Calculated properties

According to RPBE on r2SCAN geometries, vacancy-assisted Mn migration in scandium trialuminide (Pm-3m, No. 221) (Al sublattice, paired with V_Al, rich limits at the elemental references or the onset of spontaneous vacancy formation, other compounds not considered) (remark: the same calculation in r2SCAN missed its lab check; diffusion in real samples may be far faster) has an activation energy of diffusion with equilibrium vacancies, Al-rich of 2.53 eV and an activation energy of diffusion with equilibrium vacancies, Sc-rich of 1.94 eV.